compound, system, functional, remark, energy of the crystal that it was cut from relative to the bulk monoclinic (P21/c) phase [meV per cation]
a free-standing (111) film of 5 cation layers cut from cubic (Fm-3m) HfO2, with 1 HF taken up on each face per 44 Å² cell, PBEsol on r2SCAN+rVV10 geometries, not checked against measurements, 203.4
unsupported 8-cation-layer (011) slab cleaved from ferroelectric o-Hf0.5Zr0.5O2 (Pca21), "polar axis c, Hf and Zr in alternate planes, bare", PBEsol on r2SCAN+rVV10 geometries, not checked against measurements, 55.2